Computed values

DFT-r2SCAN predicts that Ga₂Au₂AgBa [P3̄m1] has a states at the Fermi level per eV per atom of its element (Ba 5d) of 0.43, a states at the Fermi level per eV per atom of its element (Ag 4d) of 0.054, a states at the Fermi level per eV per atom of its element (Au 5d) of 0.094, a states at the Fermi level per eV per atom of its element (Ga 4s) of 0.067 and a states at the Fermi level per eV per atom of its element (Ga 4p) of 0.59. DFT-r2SCAN gives GaIrCoTi [F4̄3m] a states at the Fermi level per eV per atom of its element (Ti 3d) of 0.41, a states at the Fermi level per eV per atom of its element (Co 3d) of 0.29, a states at the Fermi level per eV per atom of its element (Ir 5d) of 0.22, a states at the Fermi level per eV per atom of its element (Ga 4s) of 0.019 and a states at the Fermi level per eV per atom of its element (Ga 4p) of 0.18.